Task: estimate the LAK + Boltzmann transport with a constant relaxation time result for orthorhombic Hf2CuGe4 (No. 63) (geometry optimized at the r²SCAN level, axis convention c < a < b) (remark: the same calculation in r2SCAN missed its lab check on Hall coefficients for a constant mean free path; a component's sign depends on the scattering that is assumed; so anisotropic that a polycrystal's value can lie far from the mean).
Answer: ordinary weak-field Hall coefficient at 295 K (negative if electron-like) (field along a) 9.97 ×10⁻¹⁰ m³/C, ordinary weak-field Hall coefficient at 295 K (negative if electron-like) (field along b) -0.817 ×10⁻¹⁰ m³/C, ordinary weak-field Hall coefficient at 295 K (negative if electron-like) (field along c) 8.38 ×10⁻¹⁰ m³/C and ordinary weak-field Hall coefficient at 295 K (negative if electron-like) (averaged over directions) 5.84 ×10⁻¹⁰ m³/C

Q: What does r2SCAN-D4//ωB97X-D3(BJ) give for the reactant complex (RC) of MoCl5(g) + SiH3NHSiH3(g) → Mo(N(SiH3)2)Cl4(g) + HCl(g) (doublet; second reactant: a molecular model of an imide bridge; surface modeled: silicon nitride) (remark: not checked against measurements)?
A: The enthalpy at 298 K relative to the separated reactants is -56.0 kJ/mol.

Q: What does HSE06 (partly with r2SCAN force constants) + T-matrix and Boltzmann transport give for N on As's site in zinc-blende InAs (F-43m) (neutral) (remark: the same calculation in r2SCAN missed its lab check)?
A: The lattice thermal conductivity at 300 K (1e17 defects/cm³) is 27.2 W/(m K), the lattice thermal conductivity at 300 K (1e18 defects/cm³) is 27.2 W/(m K), the lattice thermal conductivity at 300 K (1e19 defects/cm³) is 26.2 W/(m K), the lattice thermal conductivity at 300 K (1e20 defects/cm³) is 21.0 W/(m K) and the lattice thermal conductivity at 300 K (1e21 defects/cm³) is 11.0 W/(m K).

Task: estimate the r²SCAN result for a Zn atom (bonded to 4 O; 3.69 Å from the defect) at an O vacancy (charge 0; the missing O was bonded to 2 In and 1 Zn; nearest metals In at 1.7 Å, Zn at 1.7 Å, In at 1.8 Å, Zn at 3.4 Å and Zn at 3.5 Å) in amorphous In-Zn-O with In:Zn = 1:1 (remark: such values missed their lab check; a learned potential made the glass).
Answer: quadrupole coupling C_Q of ⁶⁷Zn -20.0 MHz and field-gradient asymmetry η 0.50

Q: What does LDA give for polar orthorhombic (Pca21) ZrO2 with 12.5% Ce on the cation sites, the dopants clustered on neighbouring sites (fully relaxed Zr28Ce4O64 supercell, single-domain, x_1 along the long axis and x_3 along P, with P referenced to fluorite) (remark: not checked against measurements)?
A: The piezoelectric constant e33 is -1.89 C/m², the piezoelectric constant e31 is -0.73 C/m², the piezoelectric constant e32 is -1.58 C/m², the piezoelectric constant e15 is -0.05 C/m² and the piezoelectric constant e24 is 0.79 C/m².

Task: estimate the optB88-vdW//r2SCAN+rVV10 result for the reaction SiH2Cl2 → SiH2Cl* + Cl* on amorphous Al2O3 with 7.2 OH per nm² (1.11 nm² cell) (remark: r2SCAN+rVV10 missed its lab check on barriers; includes a surface proton's move; one patch of a glass that a learned potential made; other bonds change too; the slab has a lower form).
Answer: activation barrier (from the adsorbed state) 0.52 eV

Task: estimate the optB88-vdW//rev-vdW-DF2 result for a (1 0 0)-oriented orthorhombic NiSi surface (No. 62) (outer planes as cut: Ni/Ni/Si/Si at depths of 0.0/0.1/1.0/1.7 Å, axes: 5.2 × 3.4 × 5.6 Å) (remark: not checked against measurements).
Answer: surface energy (at mid-range chemical potentials) 2.53 J/m²

Q: What does r2SCAN ΔSCF give for an O atom (of a hydroxyl; neighbours Ga at 2.03 Å (which has 5 O), Ga at 2.05 Å (5 O), Zn at 2.22 Å (5 O); H at 0.981 Å; 0.98 Å from the defect) at interstitial H (charge +1; as a hydroxyl; nearest metals Ga at 2.4 Å, Ga at 2.4 Å, Zn at 2.4 Å, Ga at 2.7 Å and Zn at 2.9 Å) in amorphous In-Ga-Zn oxide (In:Ga:Zn = 1:2:1) (remark: a learned potential made the glass; without the cell's charged background, about 0.2 eV higher per unit of positive charge)?
A: The core-level O 1s binding-energy shift (relative to its element's mean in the defect-free film) is 1.01 eV.

Q: What does r²SCAN give for an O atom (neighbours Ga at 1.89 Å (which has 4 O), In at 2.05 Å (5 O), In at 2.22 Å (5 O); 1.94 Å from the defect) at an O vacancy holding one H (charge -1; as H on metal; the missing O was bonded to 2 In and 1 Ga; nearest metals Ga at 2.1 Å, Ga at 2.3 Å, In at 2.6 Å, In at 2.8 Å and In at 3.5 Å) in amorphous InGaZnO4 (remark: such values missed their lab check; a learned potential made the glass; it may ionize in a larger cell; metals trap two of the electrons, and in HSE06 such forms are almost never as stable as charge +1)?
A: The quadrupole coupling C_Q of ¹⁷O is 4.83 MHz and the field-gradient asymmetry η is 0.31.

Q: What does RPBE//rev-vdW-DF2 give for the reaction CH* → C* + H* on Mo(321) (remark: not checked against measurements)?
A: The reaction energy (each species adsorbed separately) is -0.20 eV.

Task: estimate the PBEsol on HSE06 geometries result for a lithium interstitial defect paired with the vacancy in diamond cubic Si (No. 227) (charge +1, spin 1, about Cs symmetry, nucleus: Si with 4 Si at 2.36 to 2.38 Å, 6.86 Å from the atom with the most spin) (remark: the isotropic part lacks core polarization).
Answer: isotropic ²⁹Si hyperfine coupling a -8.25 MHz and axial ²⁹Si hyperfine coupling b (A∥ = a + 2b) -2.04 MHz

Task: estimate the r2SCAN+rVV10 result for a free-standing (111) film of 8 cation layers cut from polar orthorhombic (Pca21) Hf0.5Zr0.5O2 (polar axis c, Hf and Zr in alternate planes, with 4 H2O taken up on each face and 1 × (H⁺ taken off on the positive face and H⁺ added on the negative face) per 45 Å² cell) (remark: not checked against measurements).
Answer: mean bond length of OH bound to 2 cations (at the polarization's positive face) 2.27 Å, mean Bader charge of OH bound to 2 cations (at the polarization's positive face) -0.70 e, mean bond length of OH bound to 3 cations (at the polarization's positive face) 2.27 Å, mean Bader charge of OH bound to 3 cations (at the polarization's positive face) -0.68 e, mean bond length of H2O bound to 1 cation (at the polarization's positive face) 2.35 Å and mean Bader charge of H2O bound to 1 cation (at the polarization's positive face) 0.01 e